DFT results

GFN1-xTB (tight binding) gives fluorite-type CoSi₂ (Fm3̄m) (uniaxial ε_[111] = +2.4%, ε⊥ = 0) a total energy per atom referenced to zero strain of 5.748 meV per atom and a tension-positive uniaxial stress of 5.225 GPa.

EAM (force field) predicts that eta2-CuAl ([100] axis strained uniaxially by -0.8%) has a total energy per atom referenced to zero strain of 0.579 meV per atom and a tension-positive uniaxial stress of -1.696 GPa.

PET-OMat-S+D3(BJ) (machine-learned potential) predicts that kesterite ZnCu₂GeSe₄ (ε_biax = -2.25% in the (001) plane) has a total energy per atom referenced to zero strain of 5.152 meV per atom and a ⟨σ∥⟩ (tension positive) of -1.732 GPa.

GFN1-xTB (tight binding) predicts that tetragonal SnSi₂Ge₃ (I4̄m2) (strained +1.2% in shear between [100] and [001]) has a total energy per atom referenced to zero strain of 0.393 meV per atom and a τ of 0.438 GPa.